First-principles data

rhombohedral Ca<sub>4</sub>IrO<sub>6</sub> (calcium iridium oxide) [R-3c] | r2SCAN meta-GGA | rigidity modulus 47 GPa | Young's modulus E 125 GPa
tetragonal intermetallic Zr<sub>2</sub>Ir(110) surface [I4/mcm] | r2SCAN meta-GGA | work function φ 3.39 eV
monoclinic Be<sub>2</sub>Si<sub>2</sub>As<sub>3</sub>P(101) surface [C2] | r2SCAN meta-GGA | surface energy per unit area 1.10 J/m²
tetragonal La<sub>3</sub>PN<sub>5</sub> [I4/mcm] | r²SCAN+rVV10 | rigidity modulus 61 GPa | Young's modulus E 160 GPa
orthorhombic Y<sub>2</sub>SeS<sub>2</sub> [Immm] | HSE06 hybrid DFT | computed E<sub>g</sub>^dir 3.15 eV
antiperovskite Sr3SbN [Pm-3m] | r2SCAN meta-GGA | theoretical density 4.75 g/cm3 | E<sub>hull</sub> (compound itself excluded from the hull) -99 meV atom⁻¹ | cohesive energy 3.68 eV per atom
monoclinic CF<sub>4</sub>(201) surface [C2/c] | r²SCAN+rVV10 | surface energy per unit area 0.10 J/m²
Ni2VGa [Fm-3m] | r2SCAN meta-GGA | magnetic moment 0.00 μB per atom